DFT-r2SCAN gives the point defect Au(Ru) in InRuNb₆ (Pm-3, cubic) (1 out of 4) a density of electronic states g(E) within roughly 0.4 eV on either side of the Fermi level of 0.857 states/eV per atom.
WC gives Ga₁₂Zn₆Au₁₁Ag (P31m, trigonal) a density of electronic states g(E) within roughly 0.4 eV on either side of the Fermi level of 0.355 states/eV per atom.